- Bi2Se3 (Pmma), no spin: r2SCAN+rVV10 formation energy per atom -0.38 eV/atom; vs expt.: Bi2Se3 (R-3m): formation enthalpy -139.95 kJ/mol
- tetragonal ZnRb2SiO4 (I-4): r2SCAN+rVV10 formation energy per atom -2.35 eV/atom
- monoclinic Au8Ag3 (C2/m): r2SCAN formation energy per atom -0.06 eV/atom
- tetragonal MoPdCu2Te4 (P-42m): r2SCAN formation energy per atom -0.24 eV/atom
- trigonal Pt6Ir2Mo (P-31m): r2SCAN formation energy per atom -0.12 eV/atom
- beta-Li3N (P6_3/mmc): r2SCAN formation energy per atom -0.44 eV/atom; vs expt.: Li3N (P6/mmm): formation enthalpy -165 kJ/mol, or -0.428 eV/atom (298 K)
- cubic ScF3 (Pm-3m): HSE06 formation energy per atom -4.20 eV/atom; vs expt.: formation enthalpy -1629.2 kJ/mol (298 K)
- tetragonal BiSn2In (I-42d): r2SCAN+rVV10 formation energy per atom 0.08 eV/atom
- trigonal Hf21C15Bi12O (P31m), no spin: r2SCAN formation energy per atom -0.88 eV/atom
- tetragonal MoHf11N16 (P-4): r2SCANh formation energy per atom -1.62 eV/atom
- trigonal Sr4Ca6O26P6 (P3): r2SCAN formation energy per atom -3.08 eV/atom
- RbIO3 (R3m): r2SCAN formation energy per atom -1.01 eV/atom
- hexagonal Hf4RbN5 (P6_3/mmc): r2SCAN formation energy per atom -1.68 eV/atom
- CaYHf3N5 (R3m): r2SCAN formation energy per atom -1.87 eV/atom
- triclinic AlGaB2O5 (P1), no spin: r2SCAN formation energy per atom -2.39 eV/atom
- orthorhombic Ni2Y3Lu3 (Amm2): r2SCAN formation energy per atom -0.19 eV/atom